Calculated properties

PBE+D3(BJ) run on vulcanite (CuTe), 2D sheet, 3-layer finished: WF = 4.34 eV